When a (10-10)-oriented surface of rhombohedral Sr₃LuInO₆ (R-3c, rhombohedral) is calculated with DFT (r2SCAN), the surface energy per unit area is 1.18 J/m^2. We ran DFT (r2SCAN) on a (110)-oriented surface of gamma-Cu₅Zn₈ (remark: on (110), O next to Cu and Zn, H to Zn) and found that its kinetic barrier to dissociation of surface-bound H₂O with the r2SCAN meta-GGA is 1.01 eV, its energy barrier for dissociating gaseous H₂O on the surface (r²SCAN) is 0.61 eV and its DFT-r2SCAN transition-state energy for bond cleavage in H₂O is 0.61 eV. We ran r²SCAN+rVV10 on tetragonal ordered Mg₀.₂₅Hg₀.₇₅S (I-42m, tetragonal) and found that its bulk modulus K is 61 GPa. We ran hybrid DFT (HSE06) on B2O3 (P-6) and found that its computed direct band gap is 7.53 eV. We ran DFT (r2SCAN) on monoclinic Mg₂ZnS₃ (Cc, monoclinic) and found that its ε_∞ (r2SCAN) is 4.24. We ran DFT (r2SCAN) on K8Sc9Zr18O18N18 (Cm) and found that its cell volume per atom is 13.1 Å³/atom. We ran r²SCANh on triclinic Bi₅Ti₂Ta₁₅Nb₂O₅₄ (P1, triclinic) and found that its cell volume per atom is 12.4 Å³/atom. We ran G₀W₀@r²SCAN (with r²SCAN's spin-orbit coupling added) on orthorhombic BaBeHF₃ (Pnma, orthorhombic) and found that its computed minimum direct band gap (G0W0+SOC) is 9.72 eV and its computed G₀W₀+SOC gap difference E_g(direct) − E_g(fundamental) is 0.06 eV. We ran DFT (r2SCAN) on a (100)-oriented surface of orthorhombic Pt₃Ge (Imma, orthorhombic) and found that its surface energy per unit area is 1.46 J/m^2. When Y5Ni10Ir2 (Imm2) is calculated with DFT (r2SCAN), the E_form is -0.43 eV per atom. We ran r²SCAN+rVV10 on rhombohedral Bi₂Ge₃Se₆ (R3m, rhombohedral) and found that its net magnetization is 0.00 μ_B/atom. When orthorhombic Zn₂TiSnN₄ (Pmn2₁, orthorhombic) is calculated with DD-r²SCANH with spin-orbit coupling, the minimum direct energy gap less the fundamental gap with the dielectric-dependent hybrid DD-r²SCANH is 0.08 eV. When a neutral oxygen vacancy in monoclinic yttrium oxytungstate (oxygen chemical potential at its upper limit) is calculated with DFT (r2SCAN), the formation enthalpy is 5.59 eV. When Ag3AuIn2(SO4)6 (P-1) is calculated with r²SCANh, the computed energy band gap is 1.45 eV. Experiment gives PbI2 (CdI2 type, P-3m1) a bulk modulus of 15.44 GPa (298 K, adiabatic, Hill average from single-crystal constants, Brillouin scattering). We ran r²SCAN+rVV10 on orthorhombic lead diiodide (Cccm, orthorhombic) and found that its bulk modulus K is 14 GPa. When a (001)-oriented surface of tetragonal Ba₂CuInO₃Te (P4/nmm, tetragonal) is calculated with DFT (r2SCAN), the surface energy per unit area is 0.69 J/m^2.